{"formula": "Si-I", "case": "substitutional vanadium impurity, overall spin moment 1 μB when the defect charge is 0, 2 μB when it is -1", "xc": "HISS", "remark": "the spin is unsure; such barriers missed their lab check, and real ones can be far lower", "classical hole-capture energy barrier from the crossing of the configuration-coordinate curves, initial charge -1 [eV]": 0.52, "Marcus hole-capture barrier, q = -1 [eV]": 0.47}
{"formula": "the aqueous cleavage of the Ge-O bond of GeH2(GeH3)-OH (a cluster model of germanium) by HF with H3O⁺", "case": "3 further explicit waters, etchant at 1 mol/L, its parts already together, associative path", "xc": "ωB97M-V/SMD//B3LYP-D4", "remark": "this method missed its lab check; rough, as its top isn't a saddle", "ΔE‡_elec(gas) contribution to ΔG‡ (25 °C) [kJ mol⁻¹]": -78.8, "implicit-solvent correction to the activation free energy at 25 °C [kJ mol⁻¹]": 29.7, "zero-point energy contribution to the Gibbs free energy of activation at 25 °C [kJ mol⁻¹]": 13.5, "thermal enthalpy component of the free energy barrier at 25 °C [kJ mol⁻¹]": 2.0, "−TΔS contribution to ΔG‡ at 25 °C [kJ mol⁻¹]": 47.8}
{"formula": "a-InGaZnO (In:Ga:Zn = 2:1:3)", "case": "O atom (bonded to 1 In, 1 Ga and 2 Zn; 3.36 Å from the defect) at an O vacancy holding two H (charge 0; as two H on metals; the missing O was bonded to 1 In and 2 Zn; nearest metals Zn at 2.2 Å, In at 2.2 Å, Zn at 2.4 Å, In at 2.9 Å and Zn at 3.2 Å)", "xc": "DFT-r2SCAN", "remark": "not checked against measurements; a learned potential made the glass; with the core hole its sign may differ", "initial-state ΔBE(O 1s) vs. the O mean in the defect-free film [eV]": 0.12, "O 1s binding energy shift in the initial-state approximation, relative to the same atom without the defect [eV]": 0.01}
{"formula": "gas-phase reaction BiH2(NH2) → BiH + NH3", "xc": "transition-state theory on CCSD(T)//PBE0-D3(BJ)", "remark": "not checked against measurements; the products need a change of spin", "log10 k_uni (s⁻¹) in the high-pressure limit at 200 °C": -3.5, "log10 k_uni (s⁻¹) in the high-pressure limit at 300 °C": -0.6, "log10 k_uni (s⁻¹) in the high-pressure limit at 400 °C": 1.5}
{"formula": "non-crystalline Ga2O3", "case": "O atom (neighbours Ga at 1.86 Å (which has 3 O), Ga at 1.93 Å (5 O), Ga at 1.95 Å (6 O); 2.8 Å from the defect) at an O vacancy holding one H (charge 0; as H on metal; the missing O was bonded to 3 Ga; nearest metals Ga at 1.7 Å, Ga at 1.8 Å, Ga at 1.9 Å, Ga at 3.3 Å and Ga at 3.3 Å)", "xc": "DFT-r2SCAN", "remark": "a learned potential made the glass; this form is never the stable one in HSE06", "l = 0 component of the spin population in the atom's PAW augmentation sphere [electrons]": 0.008, "p-orbital spin population in the atom's PAW sphere [electrons]": 0.071}
{"formula": "formation of the B(OH)⁺/O⁻ ion pair in electron collisions with free BO(OH) molecules", "xc": "B2GP-PLYP-D3(BJ)//ωB97X-D3(BJ)", "remark": "not checked against measurements", "thermochemical threshold at 0 K [eV]": 15.88}
{"formula": "HfZrO4", "sg": "Pc", "case": "C on O's site, polar orthorhombic phase, Hf and Zr in alternate (001) planes, charge +3, spin 1/2, on the O site with 2 Hf and 2 Zr at a mean 2.19 Å, about C1 symmetry, nucleus: O with 1 C at 1.39 Å, 2 Zr at 2.19 to 2.34 Å and 1 Hf at 2.25 Å, 1.39 Å from the atom with the most spin", "xc": "DFT-HSE06", "¹⁷O hyperfine coupling (Axx + Ayy + Azz)/3 [MHz]": -9.83, "¹⁷O anisotropic hfi parameter (A∥ − a)/2 [MHz]": -13.9, "¹⁷O CQ [MHz]": -6.62, "asymmetry parameter η": 0.35, "spin density integrated over the atom's Voronoi cell [electrons]": 0.083, "local s-channel spin population (PAW-sphere projection) [electrons]": 0.001}
{"formula": "Si3Ge:Bi (P-4m2, 4.17% of Si sites, [Bi] = 1.5×10²¹ cm⁻³)", "case": "ordered alloy, periodic array of neutral dopants, site beside 2 Si and 2 Ge, at the undoped r2SCAN lattice, site symmetry mm2", "xc": "DFT-r2SCAN", "remark": "not checked against measurements; another form is close in energy, and other methods may prefer it; rough, as the carriers share unlike valleys", "average linear lattice strain if the cell were allowed to relax [%]": 0.738, "(c − c₀)/c₀ expected on cell optimisation [%]": 0.784, "basal-plane strain upon cell relaxation [%]": 0.715, "linear lattice dilation per unit dopant density [Å^3]": 4.90, "calculated ΔEg from dopant-induced strain only [eV]": 0.046}
{"formula": "amorphous In-Ga-Zn oxide (In:Ga:Zn = 3:1:1)", "case": "O atom (bonded to 1 In, 1 Ga and 1 Zn; 2.86 Å from the defect) at an O vacancy holding one H (charge -1; as H on metal; the missing O was bonded to 3 In; nearest metals In at 1.8 Å, In at 2.0 Å, In at 2.5 Å, Zn at 2.6 Å and In at 3.6 Å)", "xc": "DFT-r2SCAN", "remark": "not checked against measurements; a learned potential made the glass; metals trap two of the electrons, and in HSE06 such forms are almost never as stable as charge +1; without the cell's charged background, about 0.2 eV higher per unit of positive charge; with the core hole its sign may differ", "initial-state ΔBE(O 1s) vs. the O mean in the defect-free film [eV]": -0.91, "O 1s binding energy shift in the initial-state approximation, relative to the same atom without the defect [eV]": -0.12}
{"formula": "the reactant complex of the gas-phase insertion MoOCl3 + SiH2 → MoO(SiH2Cl)Cl2", "case": "doublet", "xc": "ωB97X-D3(BJ)", "ΔS with respect to the free reactants at 298 K and 1 bar [J/(mol K)]": -150.3, "Cl–Si bond length (additional bond between the reactants) [angstrom]": 2.79, "MBO(Cl–Si) for the additional bond between reactants 1 and 2": 0.28, "net Hirshfeld charge on the first reactant moiety [e]": -0.13, "net spin population (α − β) on the first reactant moiety": 0.18}
{"formula": "breakup of surface-bound CH2C into adsorbed CH2 and a C adatom on the Si-terminated (011) face of PtSi (unit cell edges b < a < c)", "xc": "harmonic transition-state theory on optB88-vdW//rev-vdW-DF2", "remark": "the same calculation in rev-vdW-DF2 missed its lab check on barriers; the surface itself rearranges", "log₁₀ of the forward rate constant kf (s⁻¹) at 200 °C": -12.9, "log₁₀ of the forward rate constant kf (s⁻¹) at 300 °C": -8.4, "log₁₀ of the forward rate constant kf (s⁻¹) at 400 °C": -5.2}
{"formula": "monoclinic ZrO2", "case": "Ag substituting for Zr (Ag_{Zr}), ground-state configuration in each charge state", "xc": "DFT-HSE06", "remark": "not checked against measurements", "transition level ε(2-/3-) measured from the VBM [eV]": 2.80, "pressure coefficient of ε(-2/-3) − EV [meV/GPa]": 31, "pressure dependence of the (-2/-3) level depth below EC, d(EC − ET)/dP [meV/GPa]": -34}
{"formula": "gaseous ReS3", "case": "name: rhenium trisulfide", "xc": "ωB97M-V//ωB97X-D3(BJ)", "remark": "not checked against measurements; spin-contaminated", "IE_v [eV]": 9.40}
{"formula": "reactant complex of the gas-phase reaction MoH2Cp2 + SiH3OH → MoH(OSiH3)Cp2 + H2", "case": "singlet; second reactant: a molecular model of a lone silanol, in its smallest model; surface modeled: silica", "xc": "r2SCAN-D4//ωB97X-D3(BJ)", "remark": "not checked against measurements", "enthalpy relative to the separated reactants at 298 K [kJ mol⁻¹]": -35.2}
{"formula": "aqueous [Ti(C10H12N2O8)(H2O)] complex", "case": "distorted pentagonal bipyramidal, singlet, ligand bound by 2 amine N and 4 carboxyl O; ligand, in any protonation state: ethylenediaminetetraacetate", "xc": "ωB97M-V/SMD//B3LYP-D4 with no outer waters", "IAO charge on Ti [e]": 1.48, "intrinsic atomic orbital charge on the ethylenediaminetetraacetate ligand [e]": -1.71, "aqua ligand charge (IAO) [e]": 0.23, "most positive IAO partial charge among the hydrogen atoms [e]": 0.444}
{"formula": "isolated Na⁰–Cs⁰ atom pair", "case": "lowest electronic state found, relative to the separated-atom limit", "xc": "scalar-relativistic PBE0", "remark": "not checked against measurements; the basis may hold a barely bound electron too tightly", "interaction potential at an internuclear distance of 0.35 Å [eV]": 3019.0}
{"formula": "4H-SiC", "sg": "P63mc", "case": "B on C's site next to F on C's site, 4H polytype, charge 0, on the C site with 4 Si at 1.89 Å, atom: Si with 2 C at 1.88 Å and 1 B at 1.97 Å, 2.0 Å from the defect", "xc": "HSE06 ΔSCF on r2SCAN geometries", "remark": "such values missed their lab check; the frozen core may make Si's shifts 10 to 20% too large", "Si 2p binding energy shift with respect to the corresponding site in the pristine bulk [eV]": -1.07, "ΔEB(Si 2p) relative to the perfect-crystal Si site average [eV]": -1.05}
{"formula": "GaN(0001), with NH2 on three in four of the top Ga atoms and NH3 on the rest", "case": "band of the rock of NH2 bonded to Ga (mixed with the wag of NH2 bonded to Ga; the 3rd highest in wavenumber of 3 such; 2 modes per cell), 1.0 nm² cell", "xc": "r2SCAN+rVV10", "remark": "the slab has an unscreened polarization field", "contribution of the assigned motion to the band [%]": 66}
{"formula": "TiC", "sg": "Fm-3m", "case": "Ag migration by the vacancy mechanism, on C's site, paired with a vacancy of C", "xc": "RPBE on r2SCAN geometries", "remark": "not checked against measurements; activation energies built on it missed their lab check", "migration barrier in all three dimensions [eV]": 2.81, "energy of the highest solute–vacancy exchange transition state above the lowest-energy solute–vacancy pair [eV]": 1.60}
{"formula": "reaction Rh(cod)(Cp)* → Rh(cyclo[CH2CH2CHCHCH2CHCHCH])(Cp)* + H* on Rh(111) precovered with 5.7 NH per nm²", "case": "1.57 nm² cell, cod: 1,5-cyclooctadiene", "xc": "optB88-vdW//rev-vdW-DF2", "remark": "the same calculation in rev-vdW-DF2 missed its lab check on clean surfaces' barriers; it binds differently on the clean surface", "ΔETS relative to the clean surface (gas-phase reference for both) [eV]": 0.97}
{"formula": "GaAs (F-43m) with Si on 1.56% of the As sites (3.4×10²⁰ cm⁻³)", "case": "periodic array of neutral dopants, at the undoped r2SCAN lattice, no spin-orbit coupling", "xc": "DFT-r2SCAN", "remark": "the same calculation in HSE06 missed its lab check", "optical bandgap increase with EF lowered rigidly in the undoped host bands to give the same hole count [eV]": 0.284, "rigid-band optical mass of the undoped host at the same hole density [m₀]": 0.396, "unscreened plasma energy Ep for an equal density of holes in the frozen band structure of the undoped crystal [eV]": 1.09}
{"formula": "zinc-blende Si0.5Ge0.5", "case": "Cr substituting for Si (Cr_{Si}), alloy with ordered site occupancy, spin-only moment 2 μ_B at charge state 0, 3 μ_B at charge state -1", "xc": "HISS", "remark": "may be a broken-symmetry spin state; from an extrapolated curve; such barriers missed their lab check, and real ones can be far lower", "classical electron-capture energy barrier from the crossing of the configuration-coordinate curves, initial charge 0 [eV]": 0.46, "classical hole-capture energy barrier from the crossing of the configuration-coordinate curves, initial charge -1 [eV]": 0.82}
{"formula": "a-InGaZnO (In:Ga:Zn = 1:1:2)", "case": "Zn atom (bonded to 4 O at 1.90 to 2.05 Å), sample 3, generated by quenching, no defect introduced", "xc": "HSE06 on r2SCAN geometries", "remark": "such values missed their lab check; a learned potential made the glass", "⁶⁷Zn quadrupole coupling constant (C_Q) [MHz]": -19.5}
{"formula": "TiN(111), with a full layer of O in the places of the next N, and H on one O in three", "case": "O atom (bonded to 2 O, and to Ti of the surface) of intact adsorbed O3, coverage 1.08 per nm²", "xc": "r2SCAN ΔSCF on r2SCAN+rVV10 geometries", "remark": "its lab check passed, but had no case like this; an idealized termination; at best metastable, as a reacted form is lower; a bond of the surface opens", "binding energy Eb of the oxygen 1s level with respect to the Fermi energy after calibration to one experimental line [eV]": 534.06}